Q: What does optB88-vdW//rev-vdW-DF2 give for ZnCl2 adsorbed on Ir(111) (remark: the same calculation in rev-vdW-DF2 missed its lab check)?
A: The adsorption energy ΔE<sub>ads</sub> (exothermic negative) is -1.76 eV and the formation energy referenced to solid Zn and gas-phase HCl and H<sub>2</sub> is -2.63 eV.

Q: What does r2SCAN+rVV10//rev-vdW-DF2 give for cyclo[CH(CH<sub>2</sub>CH<sub>3</sub>)CH<sub>2</sub>CH<sub>2</sub>CH<sub>2</sub>CH<sub>2</sub>] adsorbate on the Si-terminated (111) surface of CoSi<sub>2</sub> (remark: the same calculation in rev-vdW-DF2 missed its lab check)?
A: The adsorption energy ΔE<sub>ads</sub> (exothermic negative) is -0.55 eV and the ΔE<sub>form</sub> (ref. CH<sub>4</sub>(g) and H<sub>2</sub>(g)) is 4.72 eV.

Q: What does HSE06-D3//r2SCAN+rVV10 give for MeOH adsorbed on Si(100)-(2×1), with one F on each dimer atom (undissociated, 0.85 molecules/nm²) (remark: not checked against measurements)?
A: The adsorbate binding energy E<sub>b</sub> (more negative = stronger binding) is -0.47 eV.

Task: estimate the r2SCAN+rVV10 result for HBr adsorbed on an amorphous SiO<sub>2</sub> surface with 2.1 –OTMS and 2.1 OH per nm² (undissociated, 0.69 molecules/nm²) (remark: not checked against measurements; one small patch, and a learned potential made the glass; the surface is metastable, as it has a lower form).
Answer: adsorbate binding energy E<sub>b</sub> (more negative = stronger binding) -0.39 eV

Task: estimate the RPA@PBEsol//r2SCAN+rVV10 result for acetic acid adsorbed on bare monoclinic HfO2(001) (undissociated, 0.95 molecules/nm²) (remark: not checked against measurements; the surface is metastable, as it has a lower form; at best metastable, as a reacted form is lower in r2SCAN+rVV10; a bond of the surface opens).
Answer: adsorbate binding energy E<sub>b</sub> (more negative = stronger binding) -2.75 eV

Task: estimate the RPBE-D3//r2SCAN+rVV10 result for HCOOH/Ge(100)-p(2×2), clean surface with buckled dimers (undissociated, 0.78 molecules/nm²) (remark: the same calculation in r2SCAN+rVV10 missed its lab check).
Answer: adsorbate binding energy E<sub>b</sub> (more negative = stronger binding) -0.48 eV

Task: estimate the r2SCAN+rVV10//rev-vdW-DF2 result for Ru(C6H6)(tmm) adsorbed on Ru(0001) (tmm: trimethylenemethane) (remark: the same calculation in rev-vdW-DF2 missed its lab check).
Answer: adsorption energy ΔE<sub>ads</sub> (exothermic negative) -2.09 eV and formation energy referenced to solid Ru and gas-phase CH<sub>4</sub> and H<sub>2</sub> 11.53 eV

Q: What does ωB97M-V//r2SCAN+rVV10 give for F<sub>2</sub> on fluorinated m-ZrO<sub>2</sub>(-111), surface F density 18.0 × 10¹⁴ cm⁻² (undissociated, 0.75 molecules/nm²) (remark: not checked against measurements; the surface is metastable, as it has a lower form; at best metastable, as a reacted form is lower in r2SCAN+rVV10)?
A: The adsorbate binding energy E<sub>b</sub> (more negative = stronger binding) is -0.18 eV.

Task: estimate the ωB97M-V//r2SCAN+rVV10 result for phenol adsorbed on β-Si3N4(0001) with 6.0 NH2 and 6.0 NH per nm² (coverage 0.67 per nm², intact) (remark: not checked against measurements).
Answer: adsorbate binding energy E<sub>b</sub> (more negative = stronger binding) -0.75 eV

Task: estimate the rev-vdW-DF2//r2SCAN+rVV10 result for HfCl<sub>4</sub>/H/Si<sub>0.5</sub>Ge<sub>0.5</sub>(100)-(2×1) with 1 ML H, i.e. one H per surface dimer atom (undissociated, 0.82 molecules/nm²) (remark: not checked against measurements; one random arrangement of the alloy).
Answer: adsorbate binding energy E<sub>b</sub> (more negative = stronger binding) -0.45 eV

Q: What does rev-vdW-DF2//r2SCAN+rVV10 give for AlCl3 adsorbed on bare rutile TiO2(110) (coverage 0.87 per nm², intact) (remark: not checked against measurements; depends on the slab's thickness; counts from the monomer, though the vapour can be largely dimers)?
A: The adsorbate binding energy E<sub>b</sub> (more negative = stronger binding) is -2.24 eV.

Task: estimate the r2SCAN+rVV10 result for AlMe3 adsorbed on fluorinated α-Al2O3(0001), with 5.1 terminal F and 5.1 bridging F per nm² (undissociated, 0.73 molecules/nm²) (remark: not checked against measurements; partly dissociated, with a bond stretched by over 18%; counts from the monomer, though the vapour can be largely dimers; at best metastable, as a reacted form is lower in r2SCAN+rVV10).
Answer: adsorbate binding energy E<sub>b</sub> (more negative = stronger binding) -1.71 eV